DFT results

compound, space group, system, theory, result
orthorhombic B3As2P, "Cmc2_1, no. 36", Be_B defect, "the study of a defect (r2SCAN, against HSE06's band edges)", defect formation energy at mid-gap under the most favorable growth conditions 0.46 eV
trigonal In4Sb2S9, "P-3c1, no. 165", H_i defect, "the study of a defect (r2SCAN, against HSE06's band edges)", defect formation energy at mid-gap under the most favorable growth conditions 1.00 eV
GaGePN4, R3, Fe on Ga's site, "the study of a defect (r2SCAN, against HSE06's band edges)", defect formation energy at mid-gap under the most favorable growth conditions 1.40 eV
K2NiF4-type calcium orthogermanate, -, Cl_i defect, "the study of a defect (r2SCAN, against HSE06's band edges, with one trapped carrier's self-interaction removed)", defect formation energy at mid-gap under the most favorable growth conditions 3.94 eV; E_f(Cl_i) at EF = E_VBM + Eg/2 with μ_Cl at its elemental value 2.40 eV
hexagonal AgAuAl2O4, "P-6m2, no. 187", N_O defect, "the study of a defect (r2SCAN, against HSE06's band edges)", defect formation energy at mid-gap under the most favorable growth conditions 4.62 eV
orthorhombic HgBe2Te3, "Imm2, no. 44", H_i defect, "the study of a defect (r2SCAN+rVV10, against HSE06's band edges)", defect formation energy at mid-gap under the most favorable growth conditions 1.58 eV
monoclinic ordered BeGe0.5Si0.5As2, "Pc, no. 7", H_i defect, "the study of a defect (r2SCAN+rVV10, against HSE06's band edges)", defect formation energy at mid-gap under the most favorable growth conditions 1.81 eV
beta-Ca2SiO4, P21/c, interstitial Cu, "the study of a defect (r2SCAN, against HSE06's band edges)", defect formation energy at mid-gap under the most favorable growth conditions 3.07 eV; E_f(Cu_i) at EF = E_VBM + Eg/2 with μ_Cu at its elemental value 3.07 eV
monoclinic Ba2CaSnTe4, "P2/m, no. 10", H_i defect, "the study of a defect (r2SCAN, against HSE06's band edges)", defect formation energy at mid-gap under the most favorable growth conditions 1.49 eV
rhombohedral CdInPS, "R3m, no. 160", Si_P defect, "the study of a defect (r2SCAN, against HSE06's band edges)", defect formation energy at mid-gap under the most favorable growth conditions 1.30 eV
NdAlO3, R-3c, interstitial Ni, "the study of a defect (r2SCAN, against HSE06's band edges)", defect formation energy at mid-gap under the most favorable growth conditions 4.75 eV; E_f(Ni_i) at EF = E_VBM + Eg/2 with μ_Ni at its elemental value 4.75 eV
tetragonal CuAlSi2As4, "I-4, no. 82", H_i defect, "the study of a defect (r2SCAN, against HSE06's band edges)", defect formation energy at mid-gap under the most favorable growth conditions 1.83 eV
tetragonal Al4BiSb3, "I-42m, no. 121", H_i defect, "the study of a defect (r2SCAN+rVV10, against HSE06's band edges)", defect formation energy at mid-gap under the most favorable growth conditions 1.39 eV
ZnP2Cl, P21/c, Si on P's site, "the study of a defect (r2SCAN+rVV10, against HSE06's band edges)", defect formation energy at mid-gap under the most favorable growth conditions 1.17 eV
orthorhombic copper aluminum disulfide, "Pmc2_1, no. 26", Be_Al defect, "the study of a defect (r2SCAN+rVV10, against HSE06's band edges, with one trapped carrier's self-interaction removed)", defect formation energy at mid-gap under the most favorable growth conditions -0.37 eV; peak position of the acceptor luminescence band 2.47 eV
trigonal As7I3, "P-3, no. 147", H_i defect, "the study of a defect (r2SCAN+rVV10, against HSE06's band edges)", defect formation energy at mid-gap under the most favorable growth conditions 0.79 eV